First-principles data

According to LAK on r²SCAN geometries, an O atom (bonded to 1 In, 1 Ga and 1 Zn; 3.28 Å from the defect) at an O vacancy holding two H (charge 0; as two H on metals; the missing O was bonded to 3 Zn; nearest metals Zn at 1.6 Å, Zn at 2.1 Å, Zn at 2.3 Å, Zn at 3.1 Å and In at 3.7 Å) in a-InGaZnO4 (cooling rate 270 K/ps) (remark: such values missed their lab check; a learned potential made the glass) has a ¹⁷O quadrupole coupling constant (C_Q) of 4.73 MHz.